First-principles data

Within r2SCAN+rVV10, CaS2Sr in P6_3mc, no. 186 is found to have a net magnetization of 0.00 μB per atom.
LiIrSn2 in Fm-3m was studied in DFT-PBE, where its net magnetization equals 0.00 μB per atom.
GaNaTe2 in C2/c, no. 15 was studied in DFT-r2SCAN, where its net magnetization equals 0.00 μB per atom.
Within DFT-r2SCAN, PbGeF8 in R-3 is found to have a net magnetization of 0.00 μB per atom.
Within DFT-r2SCAN, BaNi2V2O8 (barium nickel vanadate) in R-3, no. 148 is found to have a net magnetization of 0.00 μB per atom.
Within DFT-PBE, Ag2Y2CdTe5 in R3m is found to have a net magnetization of 0.00 μB per atom.
CdFr2Po4Sn in C2/c, no. 15 was studied in r2SCAN+rVV10, where its net magnetization equals 0.00 μB per atom.
Within r2SCAN+rVV10, F8GeHf in Cccm, no. 66 is found to have a net magnetization of 0.00 μB per atom.
Within DFT-PBE, Cl12Mn3Rb2 in Fmmm, no. 69 is found to have a net magnetization of 0.65 μB per atom.
(C2H8N)2(Br2)Br2 in P-1, no. 2 was studied in r2SCAN+D4, where its net magnetization equals 0.00 μB per atom.
B3O6Sc in R3, no. 146 was studied in DFT-r2SCAN, where its net magnetization equals 0.00 μB per atom.
TiVH in P4/nmm was studied in DFT-r2SCAN, where its net magnetization equals 0.00 μB per atom.